Simulation summary

Sc$_{3}$HfAg$_{2}$ (P4/mmm, tetragonal) by r²SCAN -> plasma energy ħω_p 3.11 eV, rms electron group velocity at E$_{F}$ 2.92 ×10⁵ m/s, resistivity–mean free path product (ρλ) 16.8 ×10⁻¹⁶ Ω m², minimum plasma frequency 2.17 eV, ω$_{p}$,max 3.48 eV, figure of merit ρλ along the optimal transport axis 14.0 ×10⁻¹⁶ Ω m²
Sr$_{3}$Pd (Cmcm, orthorhombic) by r2SCAN+rVV10 -> plasma energy ħω_p 2.00 eV, rms electron group velocity at E$_{F}$ 3.67 ×10⁵ m/s, resistivity–mean free path product (ρλ) 48.8 ×10⁻¹⁶ Ω m², minimum plasma frequency 1.53 eV, ω$_{p}$,max 2.24 eV, figure of merit ρλ along the optimal transport axis 40.3 ×10⁻¹⁶ Ω m²
NdCrAsO (P4/nmm, tetragonal) by r²SCAN -> plasma energy ħω_p 2.49 eV, rms electron group velocity at E$_{F}$ 3.02 ×10⁵ m/s, resistivity–mean free path product (ρλ) 25.6 ×10⁻¹⁶ Ω m², minimum plasma frequency 0.54 eV, ω$_{p}$,max 3.03 eV, figure of merit ρλ along the optimal transport axis 17.4 ×10⁻¹⁶ Ω m²
Sc$_{2}$ZrSe$_{4}$ (C2/m, monoclinic) by r²SCAN -> plasma energy ħω_p 1.15 eV, rms electron group velocity at E$_{F}$ 2.77 ×10⁵ m/s, resistivity–mean free path product (ρλ) 105 ×10⁻¹⁶ Ω m², minimum plasma frequency 1.06 eV, ω$_{p}$,max 1.29 eV, figure of merit ρλ along the optimal transport axis 84.9 ×10⁻¹⁶ Ω m²
Sr$_{3}$Zn$_{4}$Ga$_{2}$ (C2/m, monoclinic) by r²SCAN -> plasma energy ħω_p 3.48 eV, rms electron group velocity at E$_{F}$ 4.84 ×10⁵ m/s, resistivity–mean free path product (ρλ) 21.5 ×10⁻¹⁶ Ω m², minimum plasma frequency 2.60 eV, ω$_{p}$,max 4.27 eV, figure of merit ρλ along the optimal transport axis 15.9 ×10⁻¹⁶ Ω m²
Sr$_{2}$AgAl$_{7}$ (P$\bar{4}$m2, tetragonal) by r²SCAN -> plasma energy ħω_p 3.94 eV, rms electron group velocity at E$_{F}$ 7.12 ×10⁵ m/s, resistivity–mean free path product (ρλ) 24.0 ×10⁻¹⁶ Ω m², minimum plasma frequency 1.72 eV, ω$_{p}$,max 4.67 eV, figure of merit ρλ along the optimal transport axis 17.6 ×10⁻¹⁶ Ω m²
Mg$_{2}$CuAl (P4mm, tetragonal) by r²SCAN -> plasma energy ħω_p 7.84 eV, rms electron group velocity at E$_{F}$ 11.2 ×10⁵ m/s, resistivity–mean free path product (ρλ) 9.29 ×10⁻¹⁶ Ω m², minimum plasma frequency 7.69 eV, ω$_{p}$,max 8.14 eV, figure of merit ρλ along the optimal transport axis 8.96 ×10⁻¹⁶ Ω m²
Ca2IrSi3 (Fmmm) by r²SCAN -> plasma energy ħω_p 3.47 eV, rms electron group velocity at E$_{F}$ 4.49 ×10⁵ m/s, resistivity–mean free path product (ρλ) 19.9 ×10⁻¹⁶ Ω m², minimum plasma frequency 1.62 eV, ω$_{p}$,max 4.12 eV, figure of merit ρλ along the optimal transport axis 14.3 ×10⁻¹⁶ Ω m²
SnMoO2 (P2/c) by r2SCAN+U+rVV10 -> plasma energy ħω_p 5.81 eV, rms electron group velocity at E$_{F}$ 13.2 ×10⁵ m/s, resistivity–mean free path product (ρλ) 19.3 ×10⁻¹⁶ Ω m², minimum plasma frequency 0.50 eV, ω$_{p}$,max 7.21 eV, figure of merit ρλ along the optimal transport axis 12.7 ×10⁻¹⁶ Ω m²
CaNi$_{4}$Sn (F$\bar{4}$3m, cubic) by r²SCAN -> plasma energy ħω_p 3.44 eV, rms electron group velocity at E$_{F}$ 2.81 ×10⁵ m/s, resistivity–mean free path product (ρλ) 12.0 ×10⁻¹⁶ Ω m²
Mg$_{2}$Pd$_{9}$Te (P4/mmm, tetragonal) by r²SCAN -> plasma energy ħω_p 3.58 eV, rms electron group velocity at E$_{F}$ 3.00 ×10⁵ m/s, resistivity–mean free path product (ρλ) 14.5 ×10⁻¹⁶ Ω m², minimum plasma frequency 3.45 eV, ω$_{p}$,max 3.64 eV, figure of merit ρλ along the optimal transport axis 14.4 ×10⁻¹⁶ Ω m²
ZrNb3Rh6 (P21/m) by r²SCAN -> plasma energy ħω_p 3.05 eV, rms electron group velocity at E$_{F}$ 2.89 ×10⁵ m/s, resistivity–mean free path product (ρλ) 17.3 ×10⁻¹⁶ Ω m², minimum plasma frequency 2.43 eV, ω$_{p}$,max 3.68 eV, figure of merit ρλ along the optimal transport axis 12.3 ×10⁻¹⁶ Ω m²